MnSn (P6/mmm, no. 191); r2SCAN; calculated band gap: 0.00 eV
Ag5Si2 (Cmcm, no. 63); r2SCAN; calculated band gap: 0.00 eV
Cu2ZnB2O6 (P2_1/c, no. 14); r²SCAN+U; calculated band gap: 2.16 eV
CuHgSeI (Pbam); DD-r²SCANH with spin-orbit coupling; calculated band gap: 1.88 eV